First-principles data

Compound  Symmetry  System  Functional  Result
K4AgAuBi2  C2/m  -1% biaxial strain in the (100) plane  r²SCAN  a 8.286 angstrom; lattice parameter b 10.55 angstrom; unit-cell parameter c 6.405 angstrom; density ρ 5.213 g/cc; average nearest-neighbor distance ⟨d_NN⟩ 3.176 angstrom; smallest first-neighbour distance of gold 2.764 angstrom
Ti2GaB  P63/mmc  -  GGA-PBE  average DOS within approximately ±0.2 eV of the Fermi level 0.656 states/eV per atom
Al2 Co1 Ru1  P4/mmm  -  GGA-PBEsol  average DOS within approximately ±0.2 eV of the Fermi level 0.551 states/eV per atom; average electron speed at the Fermi level 4.036 10⁵ m/s; arithmetic mean of the Voigt and Reuss shear moduli 117.7 GPa; Young's modulus (Voigt–Reuss–Hill average) 296.1 GPa; elastic modulus C11 323.2 GPa; elastic modulus C12 134.9 GPa
Co12 Ta1 Ti1 W2  Amm2  -  PET-OMat-S (machine-learned potential)  E_f -0.17 eV/atom